First-principles data

Within detailed balance with unit sticking on r2SCAN+rVV10//rev-vdW-DF2, NH3 adsorbed on Si-terminated ZrSi2(021) (axes c < a < b) (remark: the same calculation in rev-vdW-DF2 missed its lab check on binding energies) is found to have a base-10 logarithm of the desorption rate constant in s⁻¹ at 200 °C of 6.0, a base-10 logarithm of the desorption rate constant in s⁻¹ at 300 °C of 7.6 and a base-10 logarithm of the desorption rate constant in s⁻¹ at 400 °C of 8.8.

Within detailed balance with unit sticking on r2SCAN+rVV10//rev-vdW-DF2, Mo(111) with adsorbed MoF₃ (remark: the same calculation in rev-vdW-DF2 missed its lab check on binding energies) is found to have a base-10 logarithm of the desorption rate constant in s⁻¹ at 200 °C of -48.2, a base-10 logarithm of the desorption rate constant in s⁻¹ at 300 °C of -36.7 and a base-10 logarithm of the desorption rate constant in s⁻¹ at 400 °C of -28.6.

Ru(101̄1) with adsorbed CH₃ was studied in detailed balance with unit sticking on rev-vdW-DF2 (remark: this method missed its lab check on binding energies), where its base-10 logarithm of the desorption rate constant in s⁻¹ at 200 °C equals -11.1, its base-10 logarithm of the desorption rate constant in s⁻¹ at 300 °C equals -6.3 and its base-10 logarithm of the desorption rate constant in s⁻¹ at 400 °C equals -2.9.

SiH₃CH₃ adsorbed on CsCl-type RuSi(110) with Ru/Si termination was studied in detailed balance with unit sticking on rev-vdW-DF2 (remark: this method missed its lab check on binding energies), where its base-10 logarithm of the desorption rate constant in s⁻¹ at 200 °C equals -0.8, its base-10 logarithm of the desorption rate constant in s⁻¹ at 300 °C equals 2.2 and its base-10 logarithm of the desorption rate constant in s⁻¹ at 400 °C equals 4.2.

adsorbed AlCl₃ on Al-terminated RuAl(100) was studied in detailed balance with unit sticking on optB88-vdW//rev-vdW-DF2 (remark: the same calculation in rev-vdW-DF2 missed its lab check on binding energies), where its base-10 logarithm of the desorption rate constant in s⁻¹ at 200 °C equals -9.6, its base-10 logarithm of the desorption rate constant in s⁻¹ at 300 °C equals -5.0 and its base-10 logarithm of the desorption rate constant in s⁻¹ at 400 °C equals -1.8.

C6H6 adsorbed on Si-terminated C49-TiSi2(021) (axes a < c < b) was studied in detailed balance with unit sticking on r2SCAN+rVV10//rev-vdW-DF2 (remark: the same calculation in rev-vdW-DF2 missed its lab check on binding energies), where its base-10 logarithm of the desorption rate constant in s⁻¹ at 200 °C equals 10.4, its base-10 logarithm of the desorption rate constant in s⁻¹ at 300 °C equals 11.1 and its base-10 logarithm of the desorption rate constant in s⁻¹ at 400 °C equals 11.6.

adsorbed H₂ on Al-terminated Al₃Ti(110) was studied in detailed balance with unit sticking on rev-vdW-DF2 (remark: this method missed its lab check on binding energies), where its base-10 logarithm of the desorption rate constant in s⁻¹ at 200 °C equals 11.3, its base-10 logarithm of the desorption rate constant in s⁻¹ at 300 °C equals 11.2 and its base-10 logarithm of the desorption rate constant in s⁻¹ at 400 °C equals 11.1.

SiFI3 adsorbed on Mo/Si-terminated tetragonal MoSi2(110) was studied in detailed balance with unit sticking on RPBE//rev-vdW-DF2 (remark: the same calculation in rev-vdW-DF2 missed its lab check on binding energies), where its base-10 logarithm of the desorption rate constant in s⁻¹ at 200 °C equals 2.6, its base-10 logarithm of the desorption rate constant in s⁻¹ at 300 °C equals 5.1 and its base-10 logarithm of the desorption rate constant in s⁻¹ at 400 °C equals 6.9.

SiBr₂I₂(ads) on Si-terminated WSi₂(112), tetragonal phase was studied in detailed balance with unit sticking on optB88-vdW//rev-vdW-DF2 (remark: the same calculation in rev-vdW-DF2 missed its lab check on binding energies; an adsorbate has partly split; a pose with a barely broken bond is lower; some starts fell apart, so it may be short-lived), where its base-10 logarithm of the desorption rate constant in s⁻¹ at 200 °C equals 2.9, its base-10 logarithm of the desorption rate constant in s⁻¹ at 300 °C equals 5.2 and its base-10 logarithm of the desorption rate constant in s⁻¹ at 400 °C equals 6.8.

Pt(111) with adsorbed N₂ was studied in detailed balance with unit sticking on rev-vdW-DF2 (remark: this method missed its lab check on binding energies), where its base-10 logarithm of the desorption rate constant in s⁻¹ at 200 °C equals 12.4, its base-10 logarithm of the desorption rate constant in s⁻¹ at 300 °C equals 12.8 and its base-10 logarithm of the desorption rate constant in s⁻¹ at 400 °C equals 13.1.

adsorbed CH₃CH(CH₃)NH₂ on Ni–Si-terminated NiSi(010) (lattice constants ordered b < a < c) was studied in detailed balance with unit sticking on optB88-vdW//rev-vdW-DF2 (remark: the same calculation in rev-vdW-DF2 missed its lab check on binding energies), where its base-10 logarithm of the desorption rate constant in s⁻¹ at 200 °C equals 1.5, its base-10 logarithm of the desorption rate constant in s⁻¹ at 300 °C equals 4.2 and its base-10 logarithm of the desorption rate constant in s⁻¹ at 400 °C equals 6.0.

SiF2 adsorbed on Si-terminated Mo3Si(110) was studied in detailed balance with unit sticking on RPBE//rev-vdW-DF2 (remark: the same calculation in rev-vdW-DF2 missed its lab check on binding energies), where its base-10 logarithm of the desorption rate constant in s⁻¹ at 200 °C equals 1.1, its base-10 logarithm of the desorption rate constant in s⁻¹ at 300 °C equals 3.7 and its base-10 logarithm of the desorption rate constant in s⁻¹ at 400 °C equals 5.6.

Within detailed balance with unit sticking on rev-vdW-DF2, adsorbed AlF₂I on Al/Rh-terminated RhAl(110) (remark: this method missed its lab check on binding energies; a pose with a barely broken bond is lower; some starts fell apart, so it may be short-lived) is found to have a base-10 logarithm of the desorption rate constant in s⁻¹ at 200 °C of -3.2, a base-10 logarithm of the desorption rate constant in s⁻¹ at 300 °C of 0.4 and a base-10 logarithm of the desorption rate constant in s⁻¹ at 400 °C of 2.9.

adsorbed HF on Si-terminated Mo₅Si₃(110) was studied in detailed balance with unit sticking on RPBE//rev-vdW-DF2 (remark: the same calculation in rev-vdW-DF2 missed its lab check on binding energies), where its base-10 logarithm of the desorption rate constant in s⁻¹ at 200 °C equals 13.4, its base-10 logarithm of the desorption rate constant in s⁻¹ at 300 °C equals 13.4 and its base-10 logarithm of the desorption rate constant in s⁻¹ at 400 °C equals 13.3.

Within detailed balance with unit sticking on r2SCAN+rVV10//rev-vdW-DF2, SiH₃F adsorbed on Si-terminated IrSi(011) (axes b < a < c) (remark: the same calculation in rev-vdW-DF2 missed its lab check on binding energies; some starts fell apart, so it may be short-lived) is found to have a base-10 logarithm of the desorption rate constant in s⁻¹ at 200 °C of 11.4, a base-10 logarithm of the desorption rate constant in s⁻¹ at 300 °C of 11.9 and a base-10 logarithm of the desorption rate constant in s⁻¹ at 400 °C of 12.2.

W(110) with adsorbed WO₂Cl₂ was studied in detailed balance with unit sticking on rev-vdW-DF2 (remark: this method missed its lab check on binding energies; a pose with a barely broken bond is lower; some starts fell apart, so it may be short-lived), where its base-10 logarithm of the desorption rate constant in s⁻¹ at 200 °C equals -25.0, its base-10 logarithm of the desorption rate constant in s⁻¹ at 300 °C equals -17.5 and its base-10 logarithm of the desorption rate constant in s⁻¹ at 400 °C equals -12.3.

PH₃* on the Ni-terminated δ-Ni₂Si(100) surface (axes b < a < c) was studied in detailed balance with unit sticking on RPBE//rev-vdW-DF2 (remark: the same calculation in rev-vdW-DF2 missed its lab check on binding energies), where its base-10 logarithm of the desorption rate constant in s⁻¹ at 200 °C equals 4.8, its base-10 logarithm of the desorption rate constant in s⁻¹ at 300 °C equals 6.6 and its base-10 logarithm of the desorption rate constant in s⁻¹ at 400 °C equals 7.8.

Within detailed balance with unit sticking on rev-vdW-DF2, CH4 adsorbed on Co/Si-terminated CoSi(100) (remark: this method missed its lab check on binding energies) is found to have a base-10 logarithm of the desorption rate constant in s⁻¹ at 200 °C of 11.5, a base-10 logarithm of the desorption rate constant in s⁻¹ at 300 °C of 11.8 and a base-10 logarithm of the desorption rate constant in s⁻¹ at 400 °C of 11.9.

Within detailed balance with unit sticking on RPBE//rev-vdW-DF2, Cu(111) with adsorbed AlH₂Cl (remark: the same calculation in rev-vdW-DF2 missed its lab check on binding energies) is found to have a base-10 logarithm of the desorption rate constant in s⁻¹ at 200 °C of 6.6, a base-10 logarithm of the desorption rate constant in s⁻¹ at 300 °C of 8.3 and a base-10 logarithm of the desorption rate constant in s⁻¹ at 400 °C of 9.5.

Within detailed balance with unit sticking on optB88-vdW//rev-vdW-DF2, adsorbed AlH(CH₃)Cl on Al/Sc-terminated Al₃Sc(111) (remark: the same calculation in rev-vdW-DF2 missed its lab check on binding energies; some starts fell apart, so it may be short-lived) is found to have a base-10 logarithm of the desorption rate constant in s⁻¹ at 200 °C of -0.3, a base-10 logarithm of the desorption rate constant in s⁻¹ at 300 °C of 2.7 and a base-10 logarithm of the desorption rate constant in s⁻¹ at 400 °C of 4.8.

Within detailed balance with unit sticking on r2SCAN+rVV10//rev-vdW-DF2, CpH on Rh(211) (remark: the same calculation in rev-vdW-DF2 missed its lab check on binding energies; the slab's lower magnetic state isn't used) is found to have a base-10 logarithm of the desorption rate constant in s⁻¹ at 200 °C of -14.8, a base-10 logarithm of the desorption rate constant in s⁻¹ at 300 °C of -9.1 and a base-10 logarithm of the desorption rate constant in s⁻¹ at 400 °C of -5.2.

Within detailed balance with unit sticking on optB88-vdW//rev-vdW-DF2, Ti(N(CH3)2)3Cp adsorbed on N/Ti-terminated TiN(100) (remark: the same calculation in rev-vdW-DF2 missed its lab check on binding energies) is found to have a base-10 logarithm of the desorption rate constant in s⁻¹ at 200 °C of 7.8, a base-10 logarithm of the desorption rate constant in s⁻¹ at 300 °C of 9.8 and a base-10 logarithm of the desorption rate constant in s⁻¹ at 400 °C of 11.1.

adsorbed HCHO on the silicon-terminated (210) surface of HfSi (indexed with b < c < a) was studied in detailed balance with unit sticking on RPBE//rev-vdW-DF2 (remark: the same calculation in rev-vdW-DF2 missed its lab check on binding energies), where its base-10 logarithm of the desorption rate constant in s⁻¹ at 200 °C equals 5.1, its base-10 logarithm of the desorption rate constant in s⁻¹ at 300 °C equals 7.2 and its base-10 logarithm of the desorption rate constant in s⁻¹ at 400 °C equals 8.6.

adsorbed CH₃Cl on the silicon-terminated (210) surface of TiSi (indexed with b < c < a) was studied in detailed balance with unit sticking on rev-vdW-DF2 (remark: this method missed its lab check on binding energies), where its base-10 logarithm of the desorption rate constant in s⁻¹ at 200 °C equals 8.2, its base-10 logarithm of the desorption rate constant in s⁻¹ at 300 °C equals 9.4 and its base-10 logarithm of the desorption rate constant in s⁻¹ at 400 °C equals 10.1.